Calculated properties

ωB97X-D3(BJ) predicts that the gas-phase abstraction Cu(CH3NC(CH3)NCH3) + H → Cu(CH3NC(CH2)NCH3) + H2 (Me-amd: N,N'-dimethylacetamidinate) has a ΔS_rxn at 298 K and 1 bar of 10.7 J/(mol K) and a ZPE correction to ΔH_rxn of -9.8 kJ mol⁻¹.
PBEsol on HSE06 geometries predicts that palladium incorporated on the titanium sublattice (PdTi) in rutile TiO2 (charge +2, spin 1, about Cs symmetry, nucleus: Pd with 6 O at 1.94 to 1.97 Å, part of the defect, 1.94 Å from the atom with the most spin) (remark: a lower, rearranged state exists) has an atomic spin population (Voronoi partitioning) of 0.256 electrons.
HSE06 on r2SCAN geometries gives a Ga atom (with a share of the trapped electrons; neighbours O at 1.88, 1.97 and 1.99 Å; nearest metal Ga at 2.63 Å; 1.53 Å from the defect) at an O vacancy (charge 0; the missing O was bonded to 3 Ga; nearest metals Ga at 1.5 Å, Ga at 1.7 Å, Ga at 1.9 Å, Ga at 3.6 Å and Ga at 3.6 Å) in amorphous In-Ga-O with In:Ga = 1:5 (remark: such values missed their lab check; a learned potential made the glass) a NQCC C_Q for Ga-71 of -26.3 MHz and an electric field gradient asymmetry parameter of 0.37.
PBE0-D3(BJ)//ωB97X-D3(BJ) predicts that the intermediate complex on the reactant side of the transition state for the gas-phase insertion RhCl3 + SiF2 → Rh(SiClF2)Cl2 (singlet) (remark: not checked against measurements; a ground state's spin is unsure) has a H(298 K) − ΣH(free reactants, 298 K) of -51.6 kJ mol⁻¹.
PBEsol on HSE06 geometries predicts that calcium incorporated on the gallium sublattice paired with scandium incorporated on the gallium sublattice (CaGa–ScGa) in wurtzite GaN (charge +1, spin 1, about Cs symmetry, nucleus: Ga with 4 N at 1.93 to 1.96 Å, 1.96 Å from the atom with the most spin, mean of 2 alike) (remark: the isotropic part lacks core polarization) has an isotropic hf interaction constant a of ⁶⁹Ga of -28.6 MHz and a ⁶⁹Ga anisotropic hyperfine parameter b (A∥ = a + 2b) of 1.12 MHz.
r2SCAN+rVV10 gives Cr(CO)6 adsorbate on a bare m-HfO2(-111) slab (coverage 0.76 per nm², intact) a net Bader charge of the adsorbate of -0.21 e and an adsorption-induced vacuum level shift of 0.42 eV.
r2SCAN ΔSCF on r2SCAN+rVV10 geometries predicts that a C atom (bonded to 2 H, C and Ga; one of 2 alike) of intact adsorbed GaEt3 on amorphous Al2O3 with 7.2 F per nm² (coverage 0.90 per nm²) (remark: not checked against measurements; one small patch, and a learned potential made the glass; the surface is metastable, as it has a lower form; a bond of the surface opens) has a core-level C 1s binding-energy shift relative to C bonded to 2 H, C and Ga in gaseous GaEt3 of 0.39 eV, an initial-state part of the C 1s binding-energy shift relative to C bonded to 2 H, C and Ga in gaseous triethylgallium of 1.24 eV and a final-state (screening) part of the C 1s shift (relative to C bonded to 2 H, C and Ga in gaseous GaEt3) of -0.85 eV.
CCSD(T) with measured sublimation enthalpies and rev-vdW-DF2's formation energy of the solid predicts that the reaction Ru(CO)5(g) + 3/2 AlH(CH3)2(g) → RuAl(s) + 1/2 Al(CH3)3(g) + 5 CO(g) + 3/2 CH4(g) has an enthalpy of reaction at 298 K of -0.95 eV.
DFT-r2SCAN gives an O vacancy near the interface of SiO2 on Si0.75Ge0.25(001) strained to Si (2.0 Å into the amorphous SiO2 from interface 1, total charge 0, reaction: Si-Si + HCl → Si-Cl + H-Si) (remark: one path at one site in one model; may include a change elsewhere in the stack; not checked against measurements) a forward activation energy of 0.93 eV, an E_a,rev of 2.26 eV and a total-energy change from initial to final state of -1.34 eV.
ωB97M-V/SMD//B3LYP-D4 gives H2SO4-induced splitting of Zr(OH)3-OZr(OH)3 (ZrO2 model cluster) at its Zr–O bond under aqueous conditions (3 further explicit waters, etchant at 1 mol/L, its parts already together, an alternative to the lowest path found, a path on which the metal first binds the new group) (remark: this method missed its lab check; the metal has fewer neighbors than in many solids, so may react far more easily than its film; the metal may hold too few waters; ωB97M-V's barriers on metals are below measured ones; forms with a further bridge, which can be much lower, were left out) an activation free energy at 25 °C (largest rise from the reactants or any earlier minimum) of 51.2 kJ mol⁻¹.
HISS gives O on N's site next to a vacancy of N in beta-Si3N4 (space group P63/m) (on the N site with 3 Si neighbours at a mean 1.73 Å and the N site with 3 Si neighbours at a mean 1.74 Å, net spin 1 μB at charge +1 and 0 μB at charge 0) (remark: one charge is never the lowest (negative U); this method missed its lab check) an ε(+1/0) − E_v of 2.18 eV and an E_c − ε(+1/0) of 4.45 eV.
DFT-HSE06 gives a V_O–2F complex near the HfO2/Ge(001) interface (0.4 Å into the amorphous HfO2 from interface 1, the upper (001) face of Ge against HfO2) (remark: one site in one model) a net spin moment, q = -1 of 1 μ_B and a peak single-atom spin from Hirshfeld population analysis, on Ge, in the -1 charge state of 0.44 μ_B.
harmonic transition-state theory on r2SCAN+rVV10//rev-vdW-DF2 predicts that the reaction C2H4* → 2 CH2* on Al/Cu-terminated η2-CuAl(001) (axes b < c < a) (remark: the same calculation in rev-vdW-DF2 missed its lab check on barriers; a much lower path may exist) has a 200 °C forward rate constant, log10(k/s⁻¹) of -10.6, a 300 °C forward rate constant, log10(k/s⁻¹) of -6.5, a 400 °C forward rate constant, log10(k/s⁻¹) of -3.5, a log10 k_b (s⁻¹ per site, unit coverages) at 300 °C of -2.8 and a log10 of the reactive sticking probability at 300 °C of -11.5.
DFT-HSE06 predicts that Sn on C's site next to interstitial H in C (space group Fd-3m) (net spin 1 μB at charge 0 and 0 μB at charge -1) (remark: the pair isn't bound at some charges; from an extrapolated curve; such barriers missed their lab check, and real ones can be far lower) has a classical barrier for electron capture at charge state 0 (configuration-coordinate diagram) of 2.03 eV.
HSE06+rVV10 on r2SCAN+rVV10 geometries predicts that Hf single atom + V_S(top) + V_S(bottom), nearest pair, in free-standing 1T-HfS2 monolayer (where it lands, in a periodic sheet of 46 atoms) has a HOMO energy relative to the vacuum level on the atom's side of -4.71 eV and a LUMO energy relative to the vacuum level on the atom's side of -4.11 eV.
r2SCAN with semicore states predicts that an O atom (bonded to 2 In, 1 Ga and 1 Zn at 1.97 to 2.26 Å) in non-crystalline In–Ga–Zn oxide with [In]:[Ga]:[Zn] = 4:1:1 (defect-free, quenched sample 7) (remark: such values missed their lab check; a learned potential made the glass) has a ¹⁷O QCC (C_Q) of 2.98 MHz.
r2SCAN+rVV10 gives the band of the antisymmetric B-O stretch of OH bonded to B (one mode per cell) at the reacting site before the step B-O-H* + Hf(NMe2)4 → B-O-Hf(NMe2)3* + HNMe2 (earlier: BCl3 binds at O-H and loses Cl as HCl, then H2O replaces the grafted group's Cl with OH, releasing HCl (twice)) on α-cristobalite SiO2(101) slab bearing 4.9 single silanols (≡Si-OH) per square nanometer of surface (1.6 nm² cell) a mean bond length ⟨r⟩ of the stretching bonds of 1.371 Å and a Cartesian IFC between the bonded atoms in the bond direction of 28.7 eV/Å².
ωB97X-D3(BJ) gives the gas-phase silylation Cu(iPr-amd) + Si2Cl6 → Cu(SiCl3) + SiCl3N(C(CH3)(NCH(CH3)2))(CH(CH3)2) (iPr-amd: N,N'-diisopropylacetamidinate) a length of the newly formed Cu–Si bond in the first product of 2.23 Å, a first-product Mayer bond order for the newly created Cu–Si bond of 1.04, a partial atomic charge (Hirshfeld) on Cu in product 1 of 0.30 e, an interatomic distance R(Si-N) of the newly created bond in the second product of 1.79 Å, a Mayer bond order of the second product's new silicon–nitrogen bond of 1.63 and a Hirshfeld atomic charge of Si in the second reaction product of 0.36 e.
harmonic transition-state theory on rev-vdW-DF2 predicts that Si2H6* → 2 SiH3* on acac-precovered Ru(0001) (1.9 acac/nm²) (1.59 nm² cell, acac: acetylacetonate) (remark: this method missed its lab check on clean surfaces' barriers; an adsorbate has partly split; it may split as it lands; the barrier may be too high, as the path starts above the reactants' lowest state; an earlier saddle may be higher) has a 200 °C forward rate constant, log10(k/s⁻¹) of 2.8, a 300 °C forward rate constant, log10(k/s⁻¹) of 4.5 and a 400 °C forward rate constant, log10(k/s⁻¹) of 5.8.
r2SCAN on HSE06 geometries predicts that manganese incorporated on the silicon sublattice (MnSi) in zincblende SiGe (space group F-43m) (an ordered alloy, charge +1, spin 1, about Td symmetry, nucleus: Ge with 4 Si at 2.40 to 2.41 Å, 6.07 Å from the atom with the most spin, mean of 12 alike) (remark: may be spin-contaminated) has an atomic spin population (Voronoi partitioning) of -0.021 electrons.
r2SCAN on r2SCAN+rVV10 geometries gives the reaction Si-O + NH3 → Si-NH2 + H-O of one molecule with one Si-O bond in glassy La2Si2O7 (lowest found in a search over such bonds) (remark: the same calculation in r2SCAN+rVV10 missed its lab check on reaction energies; a learned potential made the glass; the search is unsure in glasses with a metal) an energy of reaction from the separated gas molecule and glass, negative when energetically favored of 0.01 eV.
LAK on r2SCAN geometries predicts that a Ga atom (neighbours O at 1.82, 1.87, 1.88 and 1.88 Å; nearest metal Ga at 2.87 Å; 2.18 Å from the defect) at an O vacancy holding two H (charge +1; as H2; the missing O was bonded to 2 Ga and 2 Zn; nearest metals Ga at 2.2 Å, Ga at 2.3 Å, Zn at 2.3 Å, Zn at 2.4 Å and Zn at 3.4 Å) in amorphous Ga-Zn-O with Ga:Zn = 2:1 (remark: not checked against measurements; a learned potential made the glass; the isotropic part lacks core polarization; this form is never the stable one in HSE06) has an A_iso(⁶⁹Ga) of 19.7 MHz, a ⁶⁹Ga hyperfine tensor eigenvalue closest to zero of 16.8 MHz, an intermediate-magnitude principal value of the ⁶⁹Ga hyperfine tensor of 17.1 MHz and a largest-magnitude principal value of the ⁶⁹Ga hyperfine tensor of 25.1 MHz.
HSE06-D3(BJ)//r2SCAN+rVV10 gives the reaction SiCl3* + H* → SiCl2* + HCl(g) (elimination from an adsorbed fragment; the group's Cl leaves with the other site's H) at two neighbouring atoms of a step's edge (Si-SiCl3 and Si-H) on otherwise hydrogen-terminated Si(001) 2x1 surface with non-rebonded SB-type steps (4.73 nm² cell) (remark: not checked against measurements; the path's product lies well above the lowest) a reaction energy to the separated products of 2.89 eV, a ΔE_rxn (adsorbed products, before desorption) of 2.60 eV and a desorption energy of the gas-phase product of 0.29 eV.
r2SCAN with HSE06 band edges predicts that sodium incorporated on the gallium sublattice (NaGa) in GaAl3P4 (space group P-43m) (an ordered alloy, in the growth that favours it most, with chemical potentials relative to the elements of -0.71 eV for Na and -0.74 eV for Ga) (remark: not converged with the cell's size; not checked against measurements) has a defect formation energy ΔH_D,q (q = +1, E_F = E_V) of 3.01 eV.